DFT results

Q: What does rSCAN give for a phosphorus atom occupying an oxygen lattice site (next to 1 Mg and 2 Mo) in wolframite-type MgMoO<sub>4</sub> (12.5% P substitution)?
A: The net spin moment of the cell is 1 μB and the largest spin moment on one atom is 0.759 μB.

Q: What does r2SCAN give for Ta<sub>2</sub>Ni<sub>3</sub>Zn (P6<sub>3</sub>/mmc)?
A: The lattice constant a is 4.850 Å and the lattice constant c is 7.682 Å.

Task: estimate the PET-MAD-S 1.6 (machine-learned potential) result for CsMgInAs<sub>2</sub> (C2/m).
Answer: energy of formation -0.68 eV per atom

Task: estimate the TASK result for GaSe (Cm).
Answer: calculated band gap 2.19 eV
As measured, GaSe (ε) has a band gap of 2.0 eV (298 K, direct).

Task: estimate the r2SCAN result for a (100)-oriented ScZr<sub>2</sub>Ni<sub>2</sub> surface (P4/mbm) (3.6 Å slab).
Answer: density of states within about 0.2 eV of the Fermi level 1.137 states/eV per atom

Task: estimate the r2SCAN result for a (110)-oriented TaAu<sub>5</sub> surface (P4/mmm) (8.2 Å slab).
Answer: density of states within about 0.2 eV of the Fermi level 0.532 states/eV per atom

Task: estimate the GAM result for neutral hydrogen at an interstitial site in Y<sub>8</sub>CTe<sub>3</sub>S<sub>3</sub> (R-3m) (supercell of 30 atoms).
Answer: density of states within about 0.4 eV of the Fermi level 0.393 states/eV per atom

Task: estimate the r2SCAN result for CaMg<sub>3</sub>Ti<sub>4</sub>O<sub>12</sub> (Pm).
Answer: volume 10.2 Å³ per atom

Task: estimate the PBEsol result for a vanadium atom occupying an iridium lattice site in B2 IrAl (Pm-3m) (1-in-16 replacement).
Answer: density of states within about 0.4 eV of the Fermi level 0.265 states/eV per atom, spin polarisation near the Fermi level -18.30 %, net spin moment of the cell 2.964 μB and largest spin moment on one atom 2.115 μB

Task: estimate the MS0 result for RuIr (Cm).
Answer: density of states within about 0.4 eV of the Fermi level 0.904 states/eV per atom

Q: What does MS-B86bl give for PdAuIn (R-3m)?
A: The density of states within about 0.2 eV of the Fermi level is 0.419 states/eV per atom.

Q: What does LDA give for a (10-10) film of AuBi (ca. 12 Å thick)?
A: The work function is 4.09 eV.

Q: What does r2SCAN give for a neutral carbon monovacancy (site 6 of 6) in Nb<sub>3</sub>WV<sub>2</sub>C<sub>6</sub> (Pm) (supercell of 24 atoms)?
A: The density of states within about 0.4 eV of the Fermi level is 0.454 states/eV per atom.

Q: What does rev-vdW-DF2 give for InAl<sub>3</sub>Ga<sub>2</sub>Se<sub>5</sub>S (Cm)?
A: The energy of formation is -0.68 eV per atom.

Task: estimate the v2-sregTM result for a neutral nitrogen monovacancy (site 2 of 3) in B<sub>6</sub>N<sub>3</sub>P<sub>2</sub>As (P3m1) (supercell of 48 atoms).
Answer: density of states within about 0.4 eV of the Fermi level 0.082 states/eV per atom

Q: What does r2SCAN give for a (11-20)-oriented MgYPt<sub>4</sub>Al<sub>2</sub> surface (R-3m) (4.3 Å slab) (remark: doubtful)?
A: The density of states within about 0.2 eV of the Fermi level is 0.362 states/eV per atom.

Q: What does MACE-MPA-0 (machine-learned potential) give for a (11-20)-oriented KSmS<sub>2</sub> surface (R-3m) (4.1 Å slab)?
A: The surface energy is 0.51 J/m².

Q: What does HSE06 give for WSiO<sub>4</sub> (I-4m2)?
A: The calculated band gap is 0.00 eV.

Task: estimate the r2SCAN result for Ti<sub>2</sub>TaNi<sub>2</sub>Al<sub>5</sub> (P4/mbm).
Answer: lattice constant a 8.644 Å, lattice constant c 3.924 Å, density 5.991 g/cm³, mean distance to the nearest neighbour 2.502 Å and shortest distance between two atoms 2.446 Å

Q: What does PBEsol give for Be<sub>2</sub>SnPbSb<sub>4</sub> (I-4)?
A: The calculated band gap is 0.00 eV.

Q: What does r2SCAN give for Be<sub>4</sub>Sn<sub>4</sub>P<sub>4</sub>BiSb<sub>3</sub> (P1)?
A: The volume is 23.9 Å³ per atom.

Q: What does HSE06 give for V<sub>3</sub>Cr<sub>4</sub> (R3m)?
A: The calculated band gap is 0.00 eV.

Q: What does r2SCAN give for a lutetium atom occupying a barium lattice site in Na<sub>3</sub>Ba<sub>3</sub>SbBi<sub>2</sub> (P31m) (1-in-9 replacement) (remark: doubtful: the moment doesn't fit the electron count, so bands are partly filled on this k-mesh)?
A: The net spin moment of the cell is 0.782 μB and the largest spin moment on one atom is 0.147 μB.

Q: What does PET-OMat-S (machine-learned potential) give for Ba2AgZn3Sb4 (P-4m2)?
A: The elastic constant C44 is 22.09 GPa and the Poisson's ratio (Hill average) is 0.333.

Task: estimate the vdW-DF-C09 result for a neutral lead monovacancy in Zr<sub>5</sub>Pb<sub>3</sub> (P6<sub>3</sub>/mcm) (supercell of 32 atoms).
Answer: density of states within about 0.4 eV of the Fermi level 0.833 states/eV per atom

Q: What does r2SCAN give for ordered Hg₀.₄Zn₀.₆Se₀.₁S₀.₁Te₀.₈ (Cm, #8)?
A: The density is 6.506 g/cm³, the mean distance to the nearest neighbour is 2.606 Å, the lattice constant a is 35.81 Å, the lattice constant b is 4.385 Å, the lattice constant c is 7.582 Å and the β of the conventional cell is 94.12 °.

Task: estimate the PBEsol result for ordered Ir<sub>2</sub>Si<sub>0.25</sub>Ge<sub>0.75</sub> (Pm).
Answer: energy of formation -0.21 eV per atom

Q: What does r2SCAN+rVV10 give for MgLa2Co2 (Immm)?
A: The energy of formation is 0.11 eV per atom.

Q: What does PBEsol give for a (010)-oriented Rb<sub>4</sub>IrO<sub>4</sub> surface (C2/m) (12.9 Å slab) (remark: doubtful: two programs disagree under PBEsol)?
A: The calculated band gap is 0.00 eV.

Task: estimate the r2SCAN+D3(BJ) result for MnS<sub>2</sub>O<sub>6</sub>F<sub>2</sub> (P-3).
Answer: energy of formation -1.79 eV per atom

Task: estimate the r2SCAN result for ordered NiBr<sub>1.25</sub>Cl<sub>0.75</sub> (P1) (remark: doubtful: it includes the strain energy of another functional's geometry).
Answer: energy of mixing from NiCl2 and NiBr2 in the P21/c structure 1.957 meV/atom

Q: What does r2SCAN give for CoPdPt<sub>2</sub>Se<sub>6</sub> (R-3)?
A: The density is 8.395 g/cm³, the mean distance to the nearest neighbour is 2.457 Å, the lattice constant a is 6.357 Å, the lattice constant c is 17.45 Å, the mean distance from Pd to its 7 nearest neighbours is 2.712 Å and the mean distance from Pt to its 7 nearest neighbours is 2.594 Å.